Formula & Symmetry & Case & Functional & Theoretical bandgap energy [eV] \\
\hline
Ag$_4$BaCaS$_4$ & C2/m & - & DD-RSH-CAM & 2.1 \\
ordered In$_{0.25}$Ga$_{0.75}$P & Amm2 & - & DFT-PBEsol & 1.0 \\
AuNbTi$_2$ & P4/mmm & in the unit cell of Zr$_2$NbAu & DFT-HSE06 & 0.0 \\
AlAsIn$_3$Sb$_3$ & Pm & - & DFT-PBEsol & 0.0 \\
AlAuMg$_2$Te$_4$ & I$\bar{4}$2m & - & TASK & 2.4 \\
BaF$_6$NbTa & P312 & - & DFT-HSE06 & 0.4 \\
AlGaInN$_3$ & P3m1 & at 5 gigapascals & r2SCANh & 2.0 \\
C$_2$CdN$_4$Zn & R$\bar{3}$m & superlattice period 2 + 2 & DFT-HSE06 & 3.5 \\
AlGeTe$_3$ & P$\bar{3}$1m & - & DFT-HSE06 & 1.7 \\
LiBaBi & P63/mmc & on the lattice of LiBaSb & SOGGA11-X & 2.4 \\
Ba2SnGe & Amm2 & +0.75% biaxial strain in the (001) plane & DFT-HSE06 & 0.0 \\
B$_2$Ga$_2$NbTa$_3$ & Cm & - & DFT-PBEsol & 0.0 \\
BaSr3Mg2As4 & Cm & - & DFT-PBEsol & 1.0 \\
Au$_2$In$_2$Sb & P$\bar{3}$m1 & - & BEEF-vdW & 0.0 \\
CdPbSnTe$_3$ & Imm2 & - & HSEsol & 0.0 \\
As$_2$GaIn$_2$Sb & P1 & - & DFT-HSE06 & 0.3 \\